First-principles data

crystal; space group; case; method; result
InGaN2; Pmc21; temperature: 300; Boltzmann equation in r2SCAN+rVV10; "mean lattice thermal conductivity in r2SCAN with dispersion forces at 300 K 73.5 W/(m K); lattice thermal conductivity in its worst direction at 300 K by the Boltzmann equation in r2SCAN 62.52 W/(m K); ratio of the best direction's lattice thermal conductivity to the worst's at 300 K by the Boltzmann equation in r2SCAN 1.42; mean width of the phonons, as a share of their frequency, at 300 K by the Boltzmann equation in r2SCAN 0.27 %; share of the lattice thermal conductivity that is tunnelling between modes at 300 K by the Boltzmann equation in r2SCAN 0.08 %"
platinum tin selenide PtSnSe; Pca21; gap: HSE06, wavelength: 589, thickness: 500; r2SCAN+rVV10 with independent particles and HSE06's gap; "spread of the onset of absorption between polarisations 0.24 eV; absorption coefficient at 589 nm 30.95 per μm; limiting solar efficiency of a film 500 nm thick 15.4 %; electronic permittivity by independent particles 18.81"
GaGe2LiN4; I-42m; temperature: 300; DFT-r2SCAN; "lattice thermal conductivity in its best direction at 300 K by the Boltzmann equation in r2SCAN 78.33 W/(m K); mean lattice thermal conductivity with one isotope of each element at 300 K by the Boltzmann equation in r2SCAN 87.83 W/(m K); share of the heat-carrying phonons' scattering that is by four-phonon collisions at 300 K by the Boltzmann equation in r2SCAN 1.6 %; free path beyond which half of the heat is carried at 300 K by the Boltzmann equation in r2SCAN 234.5 nm; lattice thermal conductivity along a at 300 K by the Boltzmann equation in r2SCAN 78.33 W/(m K); lattice thermal conductivity along b at 300 K by the Boltzmann equation in r2SCAN 78.33 W/(m K)"
tantalum iridium silicide Ta3Ir2Si3; Cmcm; -; a learned potential, Reuss's bound at 300 K, on a structure that the potential relaxed and DFT didn't; Reuss bulk modulus at 300 K by a learned potential 240.0 GPa
barium gold germanide BaAu2Ge2; I4/mmm; -; DFT-r2SCAN; "logarithmic mean energy of the phonons that couple in r2SCAN 6.3 meV; London penetration depth without defects in r2SCAN 50 nm; coherence length without defects in r2SCAN 304 nm; spread of the superconducting gap over the Fermi surface in r2SCAN 43 %; product of λ and the phonons' mean square energy in r2SCAN 79 meV²"
titanium tantalum oxide Ti2Ta2O9; C2/m; -; DFT-r2SCAN; volume 13 Å³/atom
C3NNb4; Pm-3m; -; DFT-PBEsol; "logarithmic mean energy of the phonons that couple 19.9 meV; London penetration depth without defects 38 nm; coherence length without defects 22 nm; spread of the superconducting gap over the Fermi surface 44 %; product of λ and the phonons' mean square energy 1337 meV²"
palladium gold hydride PdAuH; P4/mmm; -; DFT-r2SCAN; bulk modulus 165 GPa
As4Li2Na4NiW; I222; -; DFT-HSE06; calculated band gap 0.7 eV
mercury beryllium iodide HgBe4I10; I-4; -; DFT-HSE06; lattice thermal conductivity in its best direction at 300 K by the Boltzmann equation in HSE06 0.24 W/(m K)
rhenium ruthenium silicide ReRu3Si4; Im-3m; -; DFT-r2SCAN; resistivity at 300 K 12 μΩ cm
Ta2Mo4C3N3; P-62m; spin-orbit: if heavy; the Boltzmann equation for a metal (on r2SCAN's electron-phonon coupling, with PBEsol's spin-orbit correction); "phonon-limited resistivity at 300 K in r2SCAN, with any correction for spin-orbit coupling 14.41 μΩ cm; phonon-limited resistivity at 300 K along the best direction in r2SCAN, with any correction for spin-orbit coupling 14.09 μΩ cm; ratio of the highest to the lowest resistivity by direction in r2SCAN, with any correction for spin-orbit coupling 1.03; mean free path of electrons at 300 K in r2SCAN, with any correction for spin-orbit coupling 21.2 nm; Drude lifetime of the electrons at 300 K in r2SCAN, with any correction for spin-orbit coupling 39.8 fs; resistivity at 300 K of a square wire 8 nm wide in r2SCAN, with any correction for spin-orbit coupling 25.0 μΩ cm"
BaLa2MnTeS4; I4/mcm; wavelength: 193; DFT-HSE06; "refractive index at 193 nm on HSE06's bands 2.10; birefringence at 193 nm on HSE06's bands 0.234"
AlBCaO4; P63; -; DFT-r2SCAN; energy above competing phases 112 meV/atom
B4GeSe4; I-4; (110) surface plane; r2SCAN+rVV10; surface energy 0.8 J/m2
HfO8Si2Sr2; R-3m; -; DFT-r2SCAN; electronic permittivity 3.64
palladium rhenium oxide PdRe2O8; P-4; -; G0W0 with the Bethe-Salpeter equation (from r2SCAN); "calculated optical gap by G0W0 and the Bethe-Salpeter equation 1.88 eV; energy of the lowest direct exciton by G0W0 and the Bethe-Salpeter equation 1.90 eV; binding energy of the lowest singlet exciton on G0W0's levels 1.70 eV"
SiTe; Pnma; -; HSE06+D3; "highest vibration at Γ, without the longitudinal shift, in HSE06 292 cm⁻¹; share of the strongest infrared line in the strength of all, in HSE06 40 %; strength of the strongest infrared line in HSE06 322 km/mol per formula unit; strength per volume of all the infrared lines in HSE06 16.18 km/mol per Å³; frequency of the strongest infrared line in HSE06 231 cm⁻¹"
NaLa2BiSeS; P-3m1; -; r2SCAN with the gap of HSE06, with independent particles; "film's extinction coefficient k at 248 nm 1.50; film's refractive index n at 248 nm 2.45"
lanthanum nickel telluride La2Ni2Te; R-3m; -; DFT-r2SCAN; formation energy -0.9 eV/atom
Ni3PH; R-3c; -; DFT-r2SCAN; formation energy -0.2 eV/atom
OSiTm; P63mc; -; Meep, on r2SCAN with the gap of HSE06; "wire-grid extinction ratio at 365 nm 28.3 dB; wire-grid transmittance at 365 nm 60 %"
Ge2Ir3Te; P21/c; -; DFT (LDA); magnetic moment 0.0 μB/atom
ordered In0.25Al0.75Bi; I-42m; -; Meep, on r2SCAN; "wire-grid extinction ratio at 365 nm 52.4 dB; wire-grid transmittance at 365 nm 58 %"
Y2AlTeSeBr3Cl2; P-1; -; DFT-HSE06; calculated band gap 3.6 eV
F2O6S4Se2; P-1; -; an optimally tuned hybrid (PBE-based, with a spin-orbit correction); calculated excess of the least direct gap over the band gap, by the optimally tuned hybrid 0.07 eV
ordered W0.875Mo0.125Se2; P-6m2; -; r2SCAN+rVV10; "density 8.86 g/cm³; energy above competing phases 0 meV/atom; cohesive energy 5.13 eV/atom"
BiNb3SbTe5; Fmm2; temperature: 300; Boltzmann equation in PET-MAD, on a structure that the potential relaxed and DFT didn't; "mean lattice thermal conductivity at 300 K by the Boltzmann equation in a learned potential 6.60 W/(m K); lattice thermal conductivity in its best direction at 300 K by the Boltzmann equation in a learned potential 6.88 W/(m K); lattice thermal conductivity in its worst direction at 300 K by the Boltzmann equation in a learned potential 6.25 W/(m K); ratio of the best direction's lattice thermal conductivity to the worst's at 300 K by the Boltzmann equation in a learned potential 1.10; mean lattice thermal conductivity with one isotope of each element at 300 K by the Boltzmann equation in a learned potential 6.68 W/(m K); mean width of the phonons, as a share of their frequency, at 300 K by the Boltzmann equation in a learned potential 0.57 %"
protactinium beryllium boride Pa2BeB10; Cmmm; -; DFT-r2SCAN; volume 10 Å³/atom
KUS3; P63/mmc; -; DFT-r2SCAN; "shear modulus 12 GPa; Young's modulus 31 GPa"
Ni3Sb; I4/mmm; -; DFT-r2SCAN; "largest atomic moment 0.20 μB; magnetisation 0.00 T; size of the spin polarisation at Fermi level 4 %"
strontium iridium oxide SrIrO4; Cm; -; DFT-r2SCAN; formation energy -1.5 eV/atom